the Σ65 (740)[001] symmetric tilt grain boundary in diamond-cubic Si was studied in PBEsol (remark: from thin grains and few k-points, so it can be tenths of an eV off), where its highest occupied level minus bulk valence band maximum equals -0.01 eV and its lowest unoccupied level minus the bulk CBM equals 0.10 eV.
Within HSE06 ΔSCF, an O atom (bonded to 3 In at 2.11 to 2.18 Å; 3.8 Å into the amorphous In2O3 from the interface) in a stack of amorphous In2O3 with an amorphous HfO2 overlayer (remark: atoms' shifts narrowly missed their lab check; one small model of the interface) is found to have an O 1s chemical shift from the average binding energy in the bulk-like region of the amorphous In2O3 of -0.26 eV.
an isolated slab with 5 metal-atom layers built from bulk non-polar Pbcn HfO2 in the (111) orientation (indexed using lattice parameters 4.9, 5.7 and 5.2 Å, applied biaxial strain of -1.5%, nothing adsorbed) was studied in r2SCAN+rVV10 (remark: not checked against measurements; the film left that phase as it relaxed, and what it became depends on the search), where its effective coordination number in cation layer 1 from the surface, averaged over both faces equals 5.5, its effective coordination number in cation layer 2 from the surface, averaged over both faces equals 6.6 and its effective coordination number in cation layer 3 from the surface, averaged over both faces equals 6.7.
the gas-phase oxidative addition Ir(C2H4)(acac) + NH3 → IrH(C2H4)(acac)(NH2) (acac: acetylacetonate) was studied in ωB97X-D3(BJ), where its r(N···H) in the product (cleaved bond) equals 2.99 Å, its product Mayer bond order for the broken nitrogen–hydrogen bond equals 0.04, its r_Ir–N (new bond, product geometry) equals 1.92 Å, its Mayer bond index for the Ir-N bond formed in the product equals 1.11, its r_Ir–H (new bond, product geometry) equals 1.54 Å and its Mayer bond index for the Ir-H bond formed in the product equals 0.95.
the clean Cu(100) surface after uptake of 3.9 N atoms/nm² (1.01 nm² surface cell) was studied in r2SCAN+rVV10 (remark: from a provisional projection), where its mean ICOHP per N-Cu bond, added N with 5 Cu neighbors equals -2.70 eV and its mean nitrogen–copper bond order (ICOBI) for added nitrogen bound to 5 Cu equals 0.34.
anatase TiO2 ((100) film at +1% biaxial strain, space group Imma, the ideal anatase cell's axes) was studied in PBEsol (remark: the same calculation in PBEsol on the r2SCAN+rVV10 structure missed its lab check), where its optical relative permittivity parallel to a equals 6.96, its ε∞ along b equals 6.74 and its ε^∞_cc equals 6.28.
bilayer 3R-WSe2 with stacking sequence AbA-BcB from bottom to top (in-plane lattice strained +1% along both axes, site letters run upward, cations lowercase and anions uppercase) was studied in rev-vdW-DF2 with spin-orbit coupling (remark: not checked against measurements), where its K-point valence band edge referenced to the upper vacuum level equals -5.121 eV, its layer-projected weight of the valence band maximum (VBM) on layer 1 from the bottom equals 1 %, its layer-projected weight of the valence band maximum (VBM) on layer 2 from the bottom equals 99 %, its conduction band edge Ec at 0.56 of the Γ–K distance from the zone center, relative to the vacuum level on the upper side equals -4.009 eV, its wavefunction weight on layer 1 from the bottom at the conduction band edge Ec equals 61 % and its wavefunction weight on layer 2 from the bottom at the conduction band edge Ec equals 39 %.
Within transition-state theory on r2SCAN+rVV10, the reaction C11H19O2* + H2 → Hthd + H* at a full inhibitor layer of 2,2,6,6-tetramethyl-3,5-heptanedione (enol) (bound by Hthd + NH2* → C11H19O2* + NH3; 1.7 per nm²) on NH2/NH-terminated amorphous Si3N4 (4.3 NH2/nm², 4.3 NH/nm²) (1.16 nm² supercell, gas pressure 10 Pa) (remark: this method missed its lab check on layers' densities and losses; crowded by its periodic images; its edge-sharing tetrahedra may be unusually reactive; one patch of a glass that a learned potential made; the slab has a lower form) is found to have a log10(k_rev/s⁻¹) at 250 °C of -2.3 and a log10 of the reactive sticking probability at 250 °C of -22.4.
wurtzite AlN with 4.17% Mg and 2.08% Ta on the cation sublattice (unstressed, disorder represented by a single Al45Mg2TaN48 quasirandom cell) was studied in HSE06 (remark: this method missed its lab check), where its calculated band gap (counting any defect levels) equals 4.4 eV.
Within harmonic transition-state theory on optB88-vdW//rev-vdW-DF2, the reaction CH3C* → CH3* + C* on Si-terminated tetragonal MoSi2(112) (remark: the same calculation in rev-vdW-DF2 missed its lab check on barriers) is found to have a lg(k_fwd/s⁻¹) at 200 °C of -11.1, a lg(k_fwd/s⁻¹) at 300 °C of -6.8 and a lg(k_fwd/s⁻¹) at 400 °C of -3.7.
OH* → H* + O* on Si-terminated tetragonal WSi2(112) was studied in harmonic transition-state theory on rev-vdW-DF2 (remark: this method missed its lab check on barriers; the surface itself rearranges), where its lg(k_fwd/s⁻¹) at 200 °C equals -1.1, its lg(k_fwd/s⁻¹) at 300 °C equals 1.2, its lg(k_fwd/s⁻¹) at 400 °C equals 2.9 and its 300 °C reverse rate constant per site at unit coverages, log10(k/s⁻¹) equals 0.0.
Within r2SCAN+rVV10//rev-vdW-DF2, HfCl4 adsorbed on Hf/N-terminated HfN(100) (remark: the same calculation in rev-vdW-DF2 missed its lab check; the program warned about an electronic state) is found to have an adsorption energy (negative values indicate binding) of -4.99 eV and a formation energy referenced to solid Hf and gas-phase HCl and H2 of -10.84 eV.
Within r2SCAN+rVV10, wurtzite AlN with Be on 4.17% of the cation sites and Hf on 4.17% of the cation sites (stress-free, one quasi-random Al44Be2Hf2N48 cell, lowest unconstrained path found for polarization reversal in 48 formula units) (remark: not checked against measurements) is found to have a polarization reversal barrier of 83.6 meV per formula unit.
h-BN-like AlN with 4.17% La substitution on the cation sublattice, layers constrained to be planar (unstressed, disorder represented by a single Al46La2N48 quasirandom cell) was studied in r2SCAN+rVV10 (remark: not checked against measurements), where its ΔE relative to wurtzite equals 268.0 meV per formula unit.
the bond-cleaving attack of HF, accompanied by AcOH, on the Si–N bond of the Si3N4 cluster model SiF3-N(SiH3)2 in water (microsolvated by 3 additional H2O, c(preassociated etchant) = 1 mol/L, competing associative path, not the lowest path found) was studied in LC-ωPBE-D3(BJ)/SMD//B3LYP-D4 (remark: this method missed its lab check; ωB97M-V's Si-N barriers are far below those from measured etch rates), where its Gibbs free energy of activation ΔG‡ at 25 °C for the greatest climb from the reactants or any previously reached minimum equals 45.7 kJ mol⁻¹.
the gas-phase reaction Ir(CH2CHCHCH2)Cp → Ir(CH2CHCHCH2) + Cp was studied in a collision-limit estimate on r2SCAN-D4//PBE0-D3(BJ) with Lindemann falloff (remark: not checked against measurements), where its log10 of the upper-bound first-order rate constant (s⁻¹) at 300 °C under 100 Pa of N2 equals -24.1.
An O atom (bonded to 1 In, 1 Ga and 1 Zn; 2.88 Å from the defect) at an O vacancy (charge 0; the missing O was bonded to 1 In, 1 Ga and 2 Zn; nearest metals Zn at 1.7 Å, Ga at 1.8 Å, Zn at 2.3 Å, In at 2.4 Å and Zn at 2.9 Å) in amorphous InGaZnO4 quenched at 3 K/ps was studied in r2SCAN (remark: not checked against measurements; a learned potential made the glass; with the core hole its sign may differ), where its initial-state chemical shift of the O 1s binding energy from its mean in the defect-free film equals -0.22 eV and its change in the atom's initial-state O 1s binding energy on introducing the defect equals 0.05 eV.
An O atom (bonded to 1 Ga and 2 Zn; 2.81 Å from the defect) at interstitial H (charge -1; as H on metal; nearest metals Zn at 1.7 Å, In at 1.9 Å, Zn at 3.2 Å, Ga at 3.3 Å and Ga at 3.3 Å) in a-InGaZnO (In:Ga:Zn = 1:1:2) was studied in HSE06 on r2SCAN geometries (remark: such values missed their lab check; a learned potential made the glass; usually not the lowest form at this charge), where its ¹⁷O C_Q equals 3.98 MHz.
Within r2SCAN+rVV10, Ba-alloyed SrTiO3 perovskite with 1 Ba on the Sr sublattice per 4 formula units ((111) film, 0% epitaxial strain, Pm phase) (remark: not checked against measurements; for one orientation of the dopants) is found to have a ΔE_strain relative to the unstrained structure of -0.1 meV per formula unit and an in-plane stress (σxx + σyy)/2 (tensile positive) of 0.0 GPa.
the gas-phase reaction HfCl3(NMe2) → HfCl2(NMe2) + Cl was studied in a collision-limit estimate on PBE0-D3(BJ) (remark: not checked against measurements), where its log10 of an upper bound on the high-pressure rate constant in s⁻¹ at 200 °C equals -39.1, its log10 of an upper bound on the high-pressure rate constant in s⁻¹ at 300 °C equals -29.4 and its log10 of an upper bound on the high-pressure rate constant in s⁻¹ at 400 °C equals -22.6.
The reaction Ru(tmm)(CO)3 → Ru(tmm)(CO)2* + CO* (Ru(tmm)(CO)3 = tricarbonyl(trimethylenemethane)ruthenium) at a full inhibitor layer of methanesulfonic acid (bound by MeSO3H → CH3SO3* + ½ H2; 5.7 per nm²) on clean (0001) surface of ruthenium (1.57 nm² supercell, gas pressure 10 Pa) was studied in transition-state theory on optB88-vdW//r2SCAN+rVV10 (remark: not checked against measurements; a structure isn't fully relaxed; an inhibitor lifts off the surface, over an unknown barrier; from a constrained structure, not a true saddle; includes a rearrangement of the surface; the final products' energy is unknown; the inhibitors move aside, over an unknown barrier; with estimated vibrations), where its common logarithm of the net per-site reaction rate in s⁻¹ at 150 °C, competition from other reactions ignored equals -50.2, its common logarithm of the net per-site reaction rate in s⁻¹ at 250 °C, competition from other reactions ignored equals -40.8 and its common logarithm of the net per-site reaction rate in s⁻¹ at 350 °C, competition from other reactions ignored equals -34.4.
Within HSE06 ΔSCF on r2SCAN geometries, an O atom (neighbours Zn at 1.99 Å (which has 4 O), Zn at 2.01 Å (4 O), Zn at 2.11 Å (4 O), In at 2.18 Å (6 O)) in a-InGaZnO (In:Ga:Zn = 1:1:4) (quenched structure 4, no defects) (remark: not checked against measurements; a learned potential made the glass) is found to have an O 1s binding energy relative to the average for oxygen in the defect-free film of 0.01 eV.
Within transition-state theory on HSE06-D3(BJ)//r2SCAN+rVV10, MoCl5 adsorbed on a full inhibitor layer of bis(dimethylamino)dimethylsilane (bound by SiMe2(NMe2)2 + 2 H* → SiC4H13N* + C2H7N; 2.0 per nm²) on amorphous WO3 surface bearing 4.1 OH groups per square nanometer, a model of the native oxide on W metal (1.46 nm² supercell, gas pressure 10 Pa) (remark: not checked against measurements; one patch of a glass that a learned potential made; other bonds change too; with estimated vibrations) is found to have a log10 of the equilibrium fractional coverage of the molecular (non-dissociated) precursor state at 400 °C, ignoring its reactions of -7.4.
Within r2SCAN+rVV10//rev-vdW-DF2, the reaction SiCl3N(CH3)2* → SiCl2N(CH3)2* + Cl* on Si-terminated IrSi(011) (axes b < a < c) (remark: the same calculation in rev-vdW-DF2 missed its lab check) is found to have an ETS − EIS, with the adsorbed reactant as initial state of 0.34 eV and a TS energy vs. gas-phase reactant of -0.96 eV.